First-principles data

Task: estimate the HSE06 result for a Zn substitutional on Cu in cubic AlCuRh2 in Fm-3m (sublattice concentration 1/8).
Answer: electronic density of states near the Fermi level (within about 0.4 eV) 0.465 states/eV per atom

Q: What does MS-PBEl give for trigonal Rh2Ru (11-20) in P-3m1 (6.7 Å thick)?
A: The electronic density of states near the Fermi level (within about 0.2 eV) is 1.418 states/eV per atom.

Q: What does LDA give for a (001) film of WCr (about 12 Å thick, with V for the outermost W)?
A: The electronic density of states near the Fermi level (within about 0.2 eV) is 1.126 states/eV per atom, the spin polarization ratio near the Fermi energy is 17.65 % and the largest on-site spin moment is 1.015 μB.

Task: estimate the rVV10 result for a Co substitutional on S (site 1 of 3) in monoclinic HfS3 in P21/m (sublattice concentration 1/24) (remark: doubtful).
Answer: calculated largest eigenvalue gap in the neighborhood of the Fermi level 0.288 eV
As measured, undoped HfS3 (ZrSe3 type, P21/m) has an optical gap of 1.95 eV (diffuse reflectance spectroscopy).

Task: estimate the r2SCAN result for monoclinic RuTa5 (100) in C2/m (14.5 Å thick).
Answer: electronic density of states near the Fermi level (within about 0.2 eV) 0.878 states/eV per atom

Task: estimate the r2SCAN result for a sheet of SnPt2O6.
Answer: lattice parameter along the a axis 3.143 Å, unit cell dimension b 16.28 Å and vertical distance between the top and bottom atoms 1.974 Å

Task: estimate the r2SCAN result for Au substituting for Pt (next to 2 Ag and 10 Pt) in Pt13Ag3 in P-6m2 (1 in 26).
Answer: substitutional energy 0.20 eV

Task: estimate the HSE06 result for orthorhombic HgSe (100) in Pmn21 (9.8 Å thick).
Answer: ionization potential (IP) 5.61 eV
In experiments on HgSe (F-43m), the ionisation energy is 5.8 eV (photoelectric threshold).

Task: estimate the HSE12 result for a neutral interstitial O atom in monoclinic Mg2BrI3 in Pm (24-site supercell).
Answer: calculated largest eigenvalue gap in the neighborhood of the Fermi level 3.354 eV and calculated HOMO-LUMO gap 3.354 eV

Task: estimate the r2SCAN+rVV10 result for the (11-20) surface of CrMo2CN2 in P-6m2 (4.2 Å film).
Answer: surface energy 3.21 J m⁻²

Q: What does N12 give for an Ag substitutional on Au (14-fold site) in monoclinic Cu4Au8Ba in C2/m (sublattice concentration 1/16) (remark: doubtful: it includes the strain energy of another functional's geometry)?
A: The substitutional energy is 0.05 eV.

Q: What does PBEsol give for the (11-20) surface of Al2WO6 in P-31m (4.8 Å film)?
A: The electron affinity (EA) is 4.52 eV.